First-principles data

r2SCAN meta-GGA predicts that La4Mg3Ir2 (P2/m, no. 10) has a permittivity at 633 nm (ε1) of -3.1 and a permittivity at 633 nm (ε2) of 18.
r2SCAN meta-GGA gives BaNiSbH2 (P6_3/mmc, no. 194) a permittivity at 633 nm (ε1) of 1.0 and a permittivity at 633 nm (ε2) of 8.4.
r2SCAN meta-GGA predicts that Pd4Au3Bi2 (C2/m, no. 12) has a permittivity at 633 nm (ε1) of -5.7 and a permittivity at 633 nm (ε2) of 18.
r2SCAN meta-GGA predicts that Ba4SrAl6 (P-6m2, no. 187) has a permittivity at 633 nm (ε1) of -0.51 and a permittivity at 633 nm (ε2) of 17.
r2SCAN meta-GGA predicts that Hf3V8Mo (P3m1) has a permittivity at 633 nm (ε1) of -3.1 and a permittivity at 633 nm (ε2) of 34.
r2SCAN meta-GGA predicts that Mg2Hf3Zr2 (Cmmm, no. 65) has a permittivity at 633 nm (ε1) of -8.9 and a permittivity at 633 nm (ε2) of 22.
r2SCAN meta-GGA predicts that BaMgPt2Sn (I-4m2, no. 119) has a permittivity at 633 nm (ε1) of -5.9 and a permittivity at 633 nm (ε2) of 10.
r2SCAN meta-GGA gives Ta3Mo2Rh (Cmmm, no. 65) a permittivity at 633 nm (ε1) of 1.7 and a permittivity at 633 nm (ε2) of 39.